We ran HSE06 hybrid DFT on PbFCl-type zirconium oxysulfide and found that its calculated least direct gap is 1.66 eV.